{"compound": "regular Ge-Ge bond with added H and OH near the interface of GeO2 on Ge(001)", "system": "1.1 Å deep in Ge, measured from interface 1", "method": "DFT-HSE06", "remark": "one site in one model; shallow levels aren't counted; a lower structure may be missing", "stable charge across the gap of Ge [e]": 0.00}
{"compound": "Ge dangling bond backed by Ge_2O, with added NH₂, in the interface region of Al₂O₃ on a Ge(001) substrate", "system": "d = 0.8 Å into Ge, interface 1: upper Ge(001)/Al₂O₃", "method": "DFT-HSE06", "remark": "one site in one model; shallow levels aren't counted; a lower structure may be missing; the passivant also bonds to other atoms", "stable charge across the gap of Ge [e]": 0.00}